DFT results

Within r2SCAN meta-GGA, CaNbO3 (space group Pnma) is found to have a ΔHf of -3.06 eV/atom.
Within r2SCAN meta-GGA, Ca1 Cl4 Ge1 Y2 (space group P-3m1) is found to have a ΔHf of -2.22 eV/atom.
C1 Cl1 Lu1 Zn1 (space group P-3m1) was studied in r²SCAN+D4, where its ΔHf equals -1.04 eV/atom.
LiReO4 (space group P2/c) was studied in r2SCAN meta-GGA, where its ΔHf equals -1.95 eV/atom. In experiments on LiReO4 (phase not stated), the formation enthalpy is -253.4 kcal/mol (298 K).
Hg2 Li1 Mg1 (space group Fm-3m) was studied in r2SCAN meta-GGA, where its ΔHf equals -0.31 eV/atom.
Within r2SCAN meta-GGA, La1 Mg2 (space group P63/mmc) is found to have a ΔHf of -0.14 eV/atom.
Sb2 Sn1 Te3 (space group P-3m1) was studied in r2SCAN meta-GGA, where its ΔHf equals -0.02 eV/atom.
Ag2 Cs1 O4 V1 (space group I-42m) was studied in r2SCAN meta-GGA, where its ΔHf equals -1.62 eV/atom.
Bi7 Na8 Pd1 Sb2 (space group Cmmm) was studied in r²SCAN+rVV10, where its ΔHf equals -0.36 eV/atom.
Within r²SCAN+D4, Ga2Se5 (space group P21) is found to have a ΔHf of -0.46 eV/atom.
Within r²SCAN+rVV10, Na1 Se9 W3 (space group P1) is found to have a ΔHf of -0.51 eV/atom.
Ge1 Se2 Sn1 (space group Pmc21) was studied in r²SCAN+rVV10, where its ΔHf equals -0.34 eV/atom.